Simulation summary

When a 2D sheet of MoS2 is calculated with PBE+D3(BJ), the ΔHf is -0.9 eV atom⁻¹.

When a 2D sheet of ZrS2 is calculated with r2SCAN+rVV10 (remark: doubtful: it includes the strain energy of another functional's geometry), the ΔHf is -1.8 eV atom⁻¹.